Calculated properties

formula, space group, system, method, result
NaMn₂PO, P4mm, -, r²SCAN, transport spin polarization for the optimal current direction 0.0 %; maximum altermagnetic spin splitting 0.00 eV; average AM spin splitting 0.000 eV; energy of the lowest non-altermagnetic order relative to the lowest altermagnetic order -0.4 meV per magnetic atom
Cu3ScS3, R-3, -, r²SCAN, shear modulus of elasticity 43 GPa; modulus of elasticity 111 GPa
VO2F, Cmcm, -, HSE06, calculated electronic band gap 2.8 eV
GdCr₂GeSi, I4mm, -, r²SCAN, site magnetic moment (max.) 7.09 Bohr magnetons; magnitude of the spin polarization at the Fermi level 25 %; min(E_non-FM) − EFM -217 meV per magnetic atom
Na3Cr4O8, R-3m, -, PBE, theoretical density 4.22 g/cm3; decomposition energy (negative if stable) 68 meV/atom; E_coh per atom 4.84 eV per atom
ScIrGa, Pnma, -, r²SCAN, shear modulus of elasticity 36.3 GPa; modulus of elasticity 101 GPa
half-Heusler TiNiSb, -, -, r2SCAN+rVV10, theoretical density 7.41 g/cm3; decomposition energy (negative if stable) 48 meV/atom; E_coh per atom 4.77 eV per atom; DOS at EF 0.74 per eV per atom
Cs₂Rh₃Te₄, Fmmm, -, PBE, V/N 34 Å³ per atom
HS2O3Cl3, P-1, -, r2SCAN+D4, V/N 18 Å³ per atom
potassium plumbate, Cmc2₁, -, an optimally tuned hybrid (PBE-based), optimally tuned αSR 21.9 %; spread of the WF selected for tuning 1.11 Å²
BePO₃F, R3, start: r²SCAN, GW (G0W0@r2SCAN), calculated electronic band gap 10.7 eV
YbPt, Cmcm, -, r²SCAN, ΔEf -1.2 eV per atom